DFT results

Task: estimate the DFT-r2SCAN result for MnFeSe₂ (R3m).
Answer: calculated bandgap 0.7 eV

Task: estimate the DFT-r2SCAN result for TaMnCoAl (F4̄3m).
Answer: calculated bandgap 0.5 eV

Q: What does DFT-HSE06 give for Cs₃AgSi₅ (Imm2)?
A: The calculated bandgap is 1.2 eV.

Q: What does DFT-r2SCAN give for Bi₂O₂(NO₂)Cl (Cmm2)?
A: The calculated bandgap is 2.1 eV.

Task: estimate the DFT-HSE06 result for CsNa₂AuS₂ (I4mm).
Answer: calculated bandgap 3.1 eV

Task: estimate the DFT-HSE06 result for Pb₃BiO₄F (P4mm).
Answer: calculated bandgap 2.9 eV

Q: What does DFT-HSE06 give for Na2Sr2NF3 (R-3m)?
A: The calculated bandgap is 2.2 eV.

Q: What does r²SCAN+U give for CeInPaO₆ (Cmcm)?
A: The calculated bandgap is 2.1 eV.

Q: What does DFT-HSE06 give for CsLu₃As₂Se₂ (R3̄m)?
A: The calculated bandgap is 0.5 eV.

In experiments on AgAlP2Se6 (monoclinic), the band gap is 2.42 eV.
Task: estimate the GW (G₀W₀@r²SCAN) result for AgAlP₂Se₆ (P3̄1c) (start: r²SCAN).
Answer: calculated bandgap 2.2 eV

Q: What does r²SCAN+rVV10 give for RbCrI₂F₂ (P4/mmm)?
A: The calculated bandgap is 0.7 eV.

Q: What does DFT-r2SCAN give for CrVF5 (C2/c)?
A: The calculated bandgap is 0.7 eV.

Task: estimate the DFT-r2SCAN result for TaNb4Si3 (I4/mcm).
Answer: calculated bandgap 0.0 eV

Task: estimate the DFT-r2SCAN result for MnAuSe₄ (P2/m).
Answer: calculated bandgap 0.0 eV

Task: estimate the DFT-r2SCAN result for Ca4Al2Si2O11 (C2).
Answer: calculated bandgap 5.6 eV

Q: What does DFT-r2SCAN give for Y2WMoN6 (Pc)?
A: The calculated bandgap is 1.6 eV.

Q: What does an optimally tuned hybrid with spin-orbit coupling give for KAgF₂ (I4₁/amd)?
A: The calculated bandgap is 6.2 eV.

Q: What does DFT-r2SCAN give for ZrNi4Al8 (I4/mmm)?
A: The calculated bandgap is 0.0 eV.

Q: What does DFT-HSE06 give for RhTeI (P3m1)?
A: The calculated bandgap is 1.2 eV.

Q: What does DFT-HSE06 give for CuHg₂Te₂I (Cmc2₁)?
A: The calculated bandgap is 1.0 eV.

Task: estimate the r²SCANh result for LaPtAs (P63/mmc).
Answer: calculated bandgap 0.0 eV

Q: What does DFT-r2SCAN give for Ti₂SnB (R3m)?
A: The calculated bandgap is 0.0 eV.

Task: estimate the r²SCANh result for BeClF (Cc).
Answer: calculated bandgap 7.7 eV

Task: estimate the DFT-r2SCAN result for SrTi₂O₄ (Cmcm).
Answer: calculated bandgap 0.1 eV

Task: estimate the r²SCAN0 result for AlBO₃ (C2/c).
Answer: calculated bandgap 9.9 eV

Task: estimate the DFT-r2SCAN result for KNaS2O7 (P1).
Answer: calculated bandgap 6.0 eV

Task: estimate the DFT-r2SCAN result for Li17Sn2Ge (R-3m).
Answer: calculated bandgap 0.0 eV

Q: What does DFT-HSE06 give for K₃Se₂ (P6̄)?
A: The calculated bandgap is 1.7 eV.

Q: What does DFT-PBE give for YSc₃Rh (Pbcm)?
A: The calculated bandgap is 0.0 eV.

Q: What does r²SCANh give for Sr₂ZrTiO₆ (Fm3̄m)?
A: The calculated bandgap is 3.8 eV.

Q: What does DFT-HSE06 give for Cs₂SnBr₂Cl₂ (I4/mmm)?
A: The calculated bandgap is 2.0 eV.

Task: estimate the r²SCANh result for Na3GaGeO5 (Pna21).
Answer: calculated bandgap 4.2 eV